DFT results

orthorhombic K2SO4(010) on top of cubic InP(110)
functional: r²SCAN+rVV10
work per unit area to separate the interface into two free surfaces: 0.529 J/m^2
shortest nearest-neighbour distance across the interface: 2.27 Å
interface dipole potential step ΔV: -1.27 eV

orthorhombic YCuS2(100) on top of cubic BaO(100)
functional: r²SCAN+rVV10
work per unit area to separate the interface into two free surfaces: 0.683 J/m^2
shortest nearest-neighbour distance across the interface: 2.05 Å
interface dipole potential step ΔV: 2.27 eV

orthorhombic Na2PtO2(001) on top of cubic ZnSe(110)
functional: r²SCAN+rVV10
work per unit area to separate the interface into two free surfaces: 0.310 J/m^2
shortest nearest-neighbour distance across the interface: 3.12 Å
interface dipole potential step ΔV: -0.686 eV

tetragonal Sr2ZnN2(001) on top of cubic GaAs(100), fit 2
functional: r²SCAN+rVV10
work per unit area to separate the interface into two free surfaces: 1.50 J/m^2
shortest nearest-neighbour distance across the interface: 1.90 Å
interface dipole potential step ΔV: -2.72 eV

Pm-3m YMg(100) on Pm-3m FeNi3(100)
functional: r²SCAN+rVV10
work per unit area to separate the interface into two free surfaces: 3.38 J/m^2
shortest nearest-neighbour distance across the interface: 2.48 Å
work function of YMg minus that of FeNi3: -1.82 eV

cubic SiC2N4(100) on top of tetragonal BAsO4(100)
functional: r²SCAN+rVV10
work per unit area to separate the interface into two free surfaces: 1.26 J/m^2
shortest nearest-neighbour distance across the interface: 1.49 Å
interface dipole potential step ΔV: -0.0526 eV

tetragonal GeO2(100) on top of tetragonal ThOS(001)
functional: r²SCAN+rVV10
work per unit area to separate the interface into two free surfaces: 0.258 J/m^2
shortest nearest-neighbour distance across the interface: 3.13 Å
interface dipole potential step ΔV: 0.162 eV

P-6m2 InSe(0001) on P-421m BaSe3(101)
functional: r²SCAN+rVV10
work per unit area to separate the interface into two free surfaces: 0.287 J/m^2
shortest nearest-neighbour distance across the interface: 3.21 Å
interface dipole potential step ΔV: 0.326 eV

Fm-3m Pt(100) on I-43d Bi4Si3O12(100)
functional: r²SCAN+rVV10
remark: this method failed a lab check: work of separation
work per unit area to separate the interface into two free surfaces: 1.52 J/m^2

orthorhombic Nb2C(100) on top of rhombohedral ScBO3(10-14)
functional: r²SCAN+rVV10
remark: this method failed a lab check: work of separation
work per unit area to separate the interface into two free surfaces: 1.65 J/m^2

orthorhombic Si2CN4(100) on top of cubic CsPbF3(110)
functional: r²SCAN+rVV10
work per unit area to separate the interface into two free surfaces: 1.31 J/m^2
shortest nearest-neighbour distance across the interface: 1.62 Å
interface dipole potential step ΔV: 1.78 eV

orthorhombic Ag2SiO3(011) on top of TiO2(100) (P4_2/mnm)
functional: r²SCAN+rVV10
work per unit area to separate the interface into two free surfaces: 1.08 J/m^2
shortest nearest-neighbour distance across the interface: 1.97 Å
interface dipole potential step ΔV: -1.60 eV

B2 ThTe(111) on top of monoclinic ZrO2(110)
functional: r²SCAN+rVV10
remark: this method failed a lab check: work of separation
work per unit area to separate the interface into two free surfaces: 1.96 J/m^2

I4/mcm Ta2Si(101) on Fddd TiGe2(111)
functional: r²SCAN+rVV10
work per unit area to separate the interface into two free surfaces: 3.71 J/m^2
shortest nearest-neighbour distance across the interface: 2.43 Å
work function of Ta2Si minus that of TiGe2: -0.379 eV

TiSi2(001) (Fddd) on top of monoclinic Ta2O5(100)
functional: r²SCAN+rVV10
remark: this method failed a lab check: work of separation
work per unit area to separate the interface into two free surfaces: 1.43 J/m^2

P63/mmc Ru(10-10) on F-43m TiNiSn(100)
functional: r²SCAN+rVV10
remark: this method failed a lab check: work of separation
work per unit area to separate the interface into two free surfaces: 4.21 J/m^2

orthorhombic In4Te3(100) on top of rhombohedral La2GeI2(0001)
functional: r²SCAN+rVV10
work per unit area to separate the interface into two free surfaces: 0.287 J/m^2
shortest nearest-neighbour distance across the interface: 3.14 Å
interface dipole potential step ΔV: -0.185 eV

rhombohedral Ga2O3(0001) on top of cubic GaSb(111)A
functional: r²SCAN+rVV10
work per unit area to separate the interface into two free surfaces: 0.832 J/m^2
shortest nearest-neighbour distance across the interface: 2.08 Å
interface dipole potential step ΔV: -0.375 eV

face-centered cubic Al(100) on top of cubic Nb3Al2C(100)
functional: r²SCAN+rVV10
work per unit area to separate the interface into two free surfaces: 3.28 J/m^2
shortest nearest-neighbour distance across the interface: 1.96 Å
work function of Al minus that of Nb3Al2C: 0.254 eV

Fd-3m ZrMo2(111) on P6/mmm MgB2(0001)
functional: r²SCAN+rVV10
work per unit area to separate the interface into two free surfaces: 7.54 J/m^2
shortest nearest-neighbour distance across the interface: 2.38 Å
work function of ZrMo2 minus that of MgB2: -2.42 eV

monoclinic CuAl(001) on top of CrB-type NiB(111)
functional: r²SCAN+rVV10
work per unit area to separate the interface into two free surfaces: 2.83 J/m^2
shortest nearest-neighbour distance across the interface: 2.11 Å
work function of CuAl minus that of NiB: -1.38 eV

orthorhombic InS(010) on top of orthorhombic SnS(100)
functional: r²SCAN+rVV10
work per unit area to separate the interface into two free surfaces: 0.599 J/m^2
shortest nearest-neighbour distance across the interface: 2.55 Å
interface dipole potential step ΔV: 2.36 eV

orthorhombic YF3(010) on top of monoclinic BaBiO3(010)
functional: r²SCAN+rVV10
work per unit area to separate the interface into two free surfaces: 1.06 J/m^2
shortest nearest-neighbour distance across the interface: 2.20 Å
interface dipole potential step ΔV: 1.14 eV

bct In(001) on top of cubic ScPtSb(110)
functional: r²SCAN+rVV10
remark: this method failed a lab check: work of separation
work per unit area to separate the interface into two free surfaces: 1.39 J/m^2

D0a Cu3Al(001) on top of tetragonal AgLaOS(001), fit 2
functional: r²SCAN+rVV10
remark: this method failed a lab check: work of separation
work per unit area to separate the interface into two free surfaces: 1.80 J/m^2

hexagonal Ti(0001) on top of hexagonal NbN(10-11)
functional: r²SCAN+rVV10
work per unit area to separate the interface into two free surfaces: 4.17 J/m^2
shortest nearest-neighbour distance across the interface: 2.20 Å
work function of Ti minus that of NbN: 1.05 eV

tetragonal SrGa4(112) on top of tetragonal BaTiO3(100)
functional: r²SCAN+rVV10
remark: this method failed a lab check: work of separation
work per unit area to separate the interface into two free surfaces: 1.09 J/m^2

P63/mmc AuSn(0001) on P63/mmc Ti2AlC(0001)
functional: r²SCAN+rVV10
work per unit area to separate the interface into two free surfaces: 3.78 J/m^2
shortest nearest-neighbour distance across the interface: 2.67 Å
work function of AuSn minus that of Ti2AlC: -0.302 eV

3C-Ag(100) on top of orthorhombic MgB4(101), fit 2
functional: r²SCAN+rVV10
remark: this method failed a lab check: work of separation
work per unit area to separate the interface into two free surfaces: 1.83 J/m^2

tetragonal NbAs(101) on top of cubic BaS(100), fit 2
functional: r²SCAN+rVV10
remark: this method failed a lab check: work of separation
work per unit area to separate the interface into two free surfaces: 0.808 J/m^2

R-3m KPrO2(0001) on P42/mnm SnO2(100)
functional: r²SCAN+rVV10
work per unit area to separate the interface into two free surfaces: 0.522 J/m^2
shortest nearest-neighbour distance across the interface: 2.79 Å
interface dipole potential step ΔV: -3.93 eV

cubic YP(100) on top of tetragonal Rb2HgO2(001), fit 2
functional: r²SCAN+rVV10
remark: this method failed a lab check: work of separation
work per unit area to separate the interface into two free surfaces: 0.227 J/m^2